DFT results

With r2SCAN ΔSCF on r2SCAN+rVV10 geometries, we obtain for a surface Hf atom (bonded to 6 O; 1.6 Å below the adsorbate-free surface's top heavy atom) beside the adsorbed product of the step O-H* + (O)2Hf(NMe2)2* → (O)3Hf(NMe2)* + HNMe2 (earlier: Hf(NMe2)4 binds at O-H and loses NMe2 as HNMe2, then the grafted group loses NMe2 as HNMe2 to another O-H) on hydroxylated monoclinic HfO2(001), with 7.6 bridging OH per nm² (coverage 0.95 per nm²) (remark: its lab check passed, but had no case like this; its calibration, in a metal, may not carry over; the product may have lower forms; less sure for a transition metal in a compound) a Hf 4f7/2 BE (vs. E_vac of the adsorbate-free surface, one-point calibration to experiment) of 21.40 eV.